Simulation summary

According to HSE06@PBE, fluorite cadmium difluoride (space group Fm-3m, no. 225) (at 10 GPa) has a computed E_gap of 5.37 eV. Measurements on CdF2 (cubic fluorite, Fm-3m) at ambient pressure find a band gap of 8.0 eV.
According to PW91, SrI2 (strontium diiodide) (space group Fm-3m, no. 225) has a computed E_gap of 3.17 eV.
According to GW (G₀W₀@PBE), CsAu3Se2 (space group P-3m1, no. 164) has a computed E_gap of 2.58 eV.
At the r2SCAN level, AlB2N2P (space group I-4m2, no. 119) shows a computed E_gap of 1.43 eV.
According to PBEsol, SnCdZnTe3 (space group P3m1, no. 156) has a computed E_gap of 0.49 eV.
At the PBE level, AlB2-type TaB2 (space group P6/mmm) (at 8 GPa) shows a computed E_gap of 0.00 eV. When TaB2 (P6/mmm) at ambient pressure is measured, the band gap is 0 eV (metallic, no gap).
According to PBE+D3(BJ), sphalerite zinc monoselenide (at 1.5 GPa) has a computed E_gap of 1.37 eV. In experiments on ZnSe (F-43m), the band gap is 2.7 eV (p-type).
At the revPBE level, γ-copper monoiodide shows a computed E_gap of 1.27 eV. Experiment gives it a band gap of 2.95 eV (sphalerite, 298 K, direct).
At the PBE level, HfNbC2 (space group P4/mmm) shows a computed E_gap of 0.00 eV.
According to GW (G₀W₀@PBE), rock salt sodium bromide (at 2 GPa) has a computed E_gap of 6.83 eV. As measured, NaBr (Fm-3m) at ambient pressure has a band gap of 7.7 eV (single crystal).
At the r2SCAN level, Li (space group Im-3m) shows a computed E_gap of 0.00 eV. In experiments on it, the band gap is 0 eV (bcc, a metal, no gap).
At the HSE06@PBE level, B3N2As (space group I-4m2, no. 119) shows a computed E_gap of 1.57 eV.